First-principles data

1. reidite (zirconium(IV) silicate), Pt-on-Zr substitution ($\mathrm{Pt_{Zr}}$), 1 of 4 replaced: HSE06 cell parameter a 4.697 Å, c lattice constant 10.72 Å, average distance from the impurity site to the 8 nearest atoms 2.255 Å, volume change per atom 0.757 %
2. W2PtAl3 in R-3m: r2SCAN cell parameter a 5.085 Å, c lattice constant 11.76 Å, calculated density 12.18 g/cm³, mean nearest-neighbor separation 2.545 Å, mean bond length at the W site for 16-fold coordination 2.961 Å